Simulation summary

Task: estimate the PBE0-D3(BJ)//ωB97X-D3(BJ) result for the gas-phase dissociative electron attachment e⁻ + TeMe(NCO) → TeMe + NCO⁻ (remark: not checked against measurements).
Answer: thermodynamic threshold energy at 0 K -0.84 eV

Task: estimate the ωB97M-V//ωB97X-D3(BJ) result for the gas-phase dissociative electron attachment e⁻ + TaCl2(OMe) → TaCl2 + OCH3⁻ (remark: not checked against measurements; spin-contaminated; a ground state's spin is unsure).
Answer: thermodynamic threshold energy at 0 K 3.68 eV

Q: What does PBE0-D3(BJ)//ωB97X-D3(BJ) give for the gas-phase dissociative ionization e⁻ + HfF2(NMe2) → HfF2⁺ + NMe2 + 2 e⁻ (remark: not checked against measurements)?
A: The thermodynamic threshold energy at 0 K is 11.54 eV.

Task: estimate the PBE0-D3(BJ)//ωB97X-D3(BJ) result for the gas-phase ion-pair formation e⁻ + TaCl3(OEt) → TaCl2(OEt)⁺ + Cl⁻ + e⁻ (remark: not checked against measurements).
Answer: thermodynamic threshold energy at 0 K 7.55 eV

Task: estimate the r2SCAN-D4//ωB97X-D3(BJ) result for SiBr⁺ formation from gas-phase SiFBr (e⁻ + SiFBr → SiBr⁺ + F + 2e⁻) (remark: not checked against measurements).
Answer: thermodynamic threshold energy at 0 K 13.60 eV

Q: What does ωB97M-V//ωB97X-D3(BJ) give for the Br⁺ + As + 2e⁻ channel in the electron ionization of gas-phase AsBr (remark: not checked against measurements)?
A: The thermodynamic threshold energy at 0 K is 14.28 eV.

Q: What does CCSD(T)//ωB97X-D3(BJ) give for dissociative electron capture by gaseous AlH(SH) to give Al(SH) + H⁻ (remark: not checked against measurements)?
A: The thermodynamic threshold energy at 0 K is 1.03 eV.

Q: What does CCSD(T)//ωB97X-D3(BJ) give for GaBrI⁺ formation from gas-phase GaBr₂I (e⁻ + GaBr₂I → GaBrI⁺ + Br + 2e⁻) (remark: not checked against measurements)?
A: The thermodynamic threshold energy at 0 K is 11.02 eV.

Q: What does ωB97M-V//ωB97X-D3(BJ) give for dissociative electron capture by gaseous SeCl(SH) to give Se(SH) + Cl⁻ (remark: not checked against measurements)?
A: The thermodynamic threshold energy at 0 K is -1.20 eV.

Task: estimate the CCSD(T)//ωB97X-D3(BJ) result for dissociative electron ionisation of isolated WH₄ to WH₃⁺ + H + 2e⁻ (cation rearranged) (remark: not checked against measurements; a ground state's spin is unsure).
Answer: thermodynamic threshold energy at 0 K 11.40 eV

Q: What does B2GP-PLYP-D3(BJ)//ωB97X-D3(BJ) give for the gas-phase dissociative ionization e⁻ + Si(O)MeCl → Si(O)Me + Cl⁺ + 2 e⁻ (remark: not checked against measurements)?
A: The thermodynamic threshold energy at 0 K is 17.39 eV.

Task: estimate the r2SCAN-D4//ωB97X-D3(BJ) result for the gas-phase dissociative ionization e⁻ + PH2(NHtBu) → PH2 + NHtBu⁺ (rearranged) + 2 e⁻ (remark: not checked against measurements).
Answer: thermodynamic threshold energy at 0 K 7.80 eV

Q: What does PBE0-D3(BJ)//ωB97X-D3(BJ) give for the gas-phase dissociative electron attachment e⁻ + cod → C8H11⁻ (SMILES [CH]1/C=C\CC/C=C\C1) + H (parent molecule: 1,5-cyclooctadiene) (remark: not checked against measurements)?
A: The thermodynamic threshold energy at 0 K is 2.94 eV.

Q: What does CCSD(T)//ωB97X-D3(BJ) give for the gas-phase dissociative ionization e⁻ + GaMe(OSiH3) → Ga(OSiH3) + CH3⁺ + 2 e⁻ (remark: not checked against measurements)?
A: The thermodynamic threshold energy at 0 K is 10.56 eV.

Task: estimate the B2GP-PLYP-D3(BJ)//ωB97X-D3(BJ) result for the gas-phase electron-impact dissociative ionization CHCl₂I + e⁻ → I⁺ + CHCl₂ + 2e⁻ (remark: this method's mean absolute error is over its lab check's limit).
Answer: thermodynamic threshold energy at 0 K 12.10 eV

Q: What does ωB97M-V//ωB97X-D3(BJ) give for the gas-phase dissociative electron attachment e⁻ + AgCp → Ag⁻ + Cp (remark: not checked against measurements)?
A: The thermodynamic threshold energy at 0 K is 0.48 eV.